monolayer of MoS2, then modified (added F: 5.7 per nm²), recoil ejection of MoF6S2 from the surface, kick along the outward normal to the group MoF6S2 as a whole, which has 1 Mo-S bond to the surface and whose Mo lies 2.59 Å below the highest atom, 1.40 nm² cell at 0 K, one trajectory after a recoil of 0.5506 eV by r2SCAN molecular dynamics => largest force drawing MoF₆S₂ back toward the surface 0.43 eV/Å, height gain of the MoF₆S₂ at peak restoring force 1.20 Å, outgoing polar angle θ_out of MoF₆S₂ at the point of escape 10 °, E_trans,∥(MoF₆S₂) on clearing the surface 0.00 eV, internal (rotational + vibrational) kinetic energy of the ejected MoF₆S₂ as it comes clear 0.02 eV, slab KE as the MoF₆S₂ fragment clears the surface 0.06 eV